crystal	case	method	remark	N↑ − N↓ in the atom's Voronoi cell [electrons]
Si	Ta_i center, charge +2, spin 3/2, about Td symmetry, nucleus: Si with 4 Si at 2.35 to 2.44 Å and 1 Ta at 2.79 Å, 2.79 Å from the atom with the most spin, mean of 6 alike	PBEsol on HSE06 geometries	sensitive to the k-mesh	0.100